Crystal & Case & Theory & Remark & Result \\
\hline
freestanding Hf$_{0.5}$Zr$_{0.5}$O$_{2}$ membrane with (110) faces and 8 cation layers, derived from the monoclinic P21/c polymorph & layer-by-layer Hf/Zr alternation, 2 O per surface exchanged for F (2 F per O) in a 38 Å² cell & one-shot HSE06 on r2SCAN+rVV10 orbitals and geometries & not checked against measurements; the k-mesh can miss a band edge & electron affinity (from the bulk band edge, face with the higher vacuum level) 5.00 eV; electron affinity (from the bulk band edge, face with the lower vacuum level) 4.93 eV \\
freestanding HfO$_{2}$ membrane with (011) faces and 4 cation layers, derived from the monoclinic P21/c polymorph & clean surface & r2SCAN+rVV10 & not checked against measurements; the k-mesh can miss a band edge & electron affinity (from the bulk band edge, mean of both faces) 1.84 eV \\
a free-standing (100) film of 6 cation layers cut from antipolar orthorhombic (Pbca) ZrO2 & indexed on a 10.1 × 5.3 × 5.1 Å cell, at -3% biaxial strain, bare & one-shot HSE06 on r2SCAN+rVV10 orbitals and geometries & not checked against measurements; the k-mesh can miss a band edge & electron affinity (from the bulk band edge, mean of both faces) 3.13 eV \\